DFT results

indium gallium oxide (amorphous, 3 In per 1 Ga), In atom (bonded to 5 O; 3.93 Å from the defect) at interstitial H (charge -1; as a hydroxyl; nearest metals In at 2.5 Å, In at 2.6 Å, In at 2.8 Å, In at 3.0 Å and In at 3.3 Å) | LAK on r2SCAN geometries (remark: such values missed their lab check, which had only other elements; a learned potential made the glass; it may ionize in a larger cell; metals trap two of the electrons, and in HSE06 such forms are almost never as stable as charge +1) | ¹¹⁵In C_Q: -150 MHz
amorphous In2O3, In atom (neighbours O at 2.06, 2.14, 2.16 and 2.18 Å; H at 1.88 Å; nearest metal In at 3.21 Å; 1.88 Å from the defect) at an O vacancy holding one H (charge +1; as H on metal; the missing O was bonded to 4 In; nearest metals In at 1.9 Å, In at 2.2 Å, In at 2.2 Å, In at 2.7 Å and In at 3.4 Å) | LAK on r2SCAN geometries (remark: such values missed their lab check, which had only other elements; a learned potential made the glass) | ¹¹⁵In C_Q: 175 MHz | quadrupolar asymmetry parameter ηQ: 0.12
amorphous In-Ga-Zn oxide (In:Ga:Zn = 3:2:1), In atom (bonded to 5 O; 3.59 Å from the defect) at an O vacancy (charge 0; the missing O was bonded to 1 In and 2 Ga; nearest metals Ga at 1.5 Å, Ga at 1.7 Å, In at 2.7 Å, Ga at 3.3 Å and Zn at 3.6 Å) | r2SCAN (remark: such values missed their lab check, which had only other elements; a learned potential made the glass) | ¹¹⁵In C_Q: -210 MHz | quadrupolar asymmetry parameter ηQ: 0.53
indium zinc oxide (amorphous, 1 In per 2 Zn), In atom (bonded to 6 O; 3.97 Å from the defect) at an O vacancy holding one H (charge +1; as H on metal; the missing O was bonded to 1 In and 3 Zn; nearest metals Zn at 1.9 Å, Zn at 2.0 Å, In at 2.3 Å, Zn at 2.6 Å and Zn at 3.4 Å) | r2SCAN (remark: such values missed their lab check, which had only other elements; a learned potential made the glass) | ¹¹⁵In C_Q: -124 MHz | quadrupolar asymmetry parameter ηQ: 0.51
indium zinc oxide (amorphous, 5 In per 1 Zn), In atom (bonded to 6 O at 2.09 to 2.43 Å), sample 4, generated by quenching, no defect introduced | r2SCAN (remark: such values missed their lab check, which had only other elements; a learned potential made the glass) | ¹¹⁵In C_Q: 103 MHz | quadrupolar asymmetry parameter ηQ: 0.23
indium zinc oxide (amorphous, 2 In per 1 Zn), In atom (bonded to 6 O; 2.93 Å from the defect) at an O vacancy holding two H (charge +2; as one H on metal and a hydroxyl; the missing O was bonded to 1 In and 2 Zn; nearest metals Zn at 1.7 Å, In at 2.1 Å, Zn at 2.5 Å, In at 3.4 Å and In at 3.5 Å) | HSE06 on r2SCAN geometries (remark: such values missed their lab check, which had only other elements; a learned potential made the glass) | ¹¹⁵In C_Q: -225 MHz
amorphous In-Ga oxide (In:Ga = 1:2), In atom (bonded to 6 O; 3.99 Å from the defect) at interstitial H (charge +1; as a hydroxyl; nearest metals Ga at 2.2 Å, Ga at 2.4 Å, Ga at 2.7 Å, Ga at 2.7 Å and Ga at 2.8 Å) | LAK on r2SCAN geometries (remark: such values missed their lab check, which had only other elements; a learned potential made the glass; includes a lasting rearrangement of the glass) | ¹¹⁵In C_Q: -270 MHz
amorphous In-Ga-Zn oxide (In:Ga:Zn = 1:1:4), In atom (bonded to 5 O at 2.05 to 2.26 Å), defect-free, quenched sample 5 | HSE06 on r2SCAN geometries (remark: such values missed their lab check, which had only other elements; a learned potential made the glass; the sign means little, as η is near 1) | ¹¹⁵In C_Q: -148 MHz
InGaZnO4 with an amorphous structure, In atom (bonded to 6 O; to 5 O without the defect; 3.49 Å from the defect) at an O vacancy with one H 2.7 Å away (charge -1; as H on metal; the missing O was bonded to 1 In and 2 Zn; the metals nearest to the vacant site are Zn at 1.2 Å, Zn at 1.8 Å, In at 2.3 Å, Ga at 2.9 Å and Ga at 2.9 Å) | LAK on r2SCAN geometries (remark: such values missed their lab check, which had only other elements; a learned potential made the glass; metals trap two of the electrons, and in HSE06 such forms are almost never as stable as charge +1) | ¹¹⁵In C_Q: -319 MHz
indium gallium oxide (amorphous, 1 In per 1 Ga), In atom (bonded to 7 O; to 6 O without the defect; 3.60 Å from the defect) at interstitial H (charge -1; as a hydroxyl; nearest metals In at 2.4 Å, Ga at 2.6 Å, In at 2.8 Å, Ga at 3.1 Å and Ga at 3.3 Å) | LAK on r2SCAN geometries (remark: such values missed their lab check, which had only other elements; a learned potential made the glass; metals trap two of the electrons, and in HSE06 such forms are almost never as stable as charge +1) | ¹¹⁵In C_Q: 195 MHz
amorphous In-Ga-Zn oxide (In:Ga:Zn = 5:1:3), In atom (bonded to 5 O; to 6 O without the defect; 1.39 Å from the defect) at an O vacancy (charge +2; the missing O was bonded to 2 In and 1 Ga; nearest metals In at 1.4 Å, In at 2.5 Å, Zn at 2.9 Å, Ga at 3.0 Å and Zn at 3.3 Å) | HSE06 on r2SCAN geometries (remark: such values missed their lab check, which had only other elements; a learned potential made the glass; includes a lasting rearrangement of the glass) | ¹¹⁵In C_Q: 251 MHz
indium gallium oxide (amorphous, 2 In per 1 Ga), In atom (bonded to 5 O and 2 H; to 6 O without the defect; 2.04 Å from the defect) at an O vacancy holding two H (charge 0; as two H on metals; the missing O was bonded to 2 In and 2 Ga; nearest metals In at 1.9 Å, Ga at 2.1 Å, In at 2.1 Å, Ga at 2.9 Å and Ga at 3.4 Å) | HSE06 on r2SCAN geometries (remark: such values missed their lab check, which had only other elements; a learned potential made the glass; includes a lasting rearrangement of the glass) | ¹¹⁵In C_Q: 204 MHz
amorphous In-Ga-Zn oxide (In:Ga:Zn = 10:1:1), In atom (bonded to 4 O at 2.06 to 2.15 Å), defect-free, quenched sample 6 | HSE06 on r2SCAN geometries (remark: such values missed their lab check, which had only other elements; a learned potential made the glass) | ¹¹⁵In C_Q: 330 MHz
amorphous indium gallium zinc oxide with an atomic ratio of In:Ga:Zn = 2:1:1, In atom (bonded to 5 O; 3.96 Å from the defect) at an O vacancy holding one H (charge -1; as H on metal; the missing O was bonded to 1 In, 1 Ga and 1 Zn; nearest metals Ga at 1.5 Å, In at 1.9 Å, Zn at 2.4 Å, Ga at 3.4 Å and Ga at 3.6 Å) | r2SCAN (remark: such values missed their lab check, which had only other elements; a learned potential made the glass; it may ionize in a larger cell; metals trap two of the electrons, and in HSE06 such forms are almost never as stable as charge +1) | ¹¹⁵In C_Q: 122 MHz | quadrupolar asymmetry parameter ηQ: 0.63
amorphous In-Zn oxide (In:Zn = 1:1), In atom (bonded to 5 O; to 4 O without the defect; 2.76 Å from the defect) at interstitial H (charge -1; as a hydroxyl; nearest metals Zn at 2.3 Å, Zn at 2.5 Å, In at 2.8 Å, Zn at 3.3 Å and In at 3.3 Å) | r2SCAN (remark: such values missed their lab check, which had only other elements; a learned potential made the glass; it may ionize in a larger cell; metals trap two of the electrons, and in HSE06 such forms are almost never as stable as charge +1) | ¹¹⁵In C_Q: 219 MHz | quadrupolar asymmetry parameter ηQ: 0.72
amorphous indium gallium zinc oxide with an atomic ratio of In:Ga:Zn = 3:1:1, In atom (bonded to 6 O; 3.35 Å from the defect) at interstitial H (charge -1; as H on metal; nearest metals Zn at 1.9 Å, In at 1.9 Å, In at 2.1 Å, In at 3.1 Å and In at 3.2 Å) | LAK on r2SCAN geometries (remark: such values missed their lab check, which had only other elements; a learned potential made the glass; usually not the lowest form at this charge; includes a lasting rearrangement of the glass; the sign means little, as η is near 1) | ¹¹⁵In C_Q: 152 MHz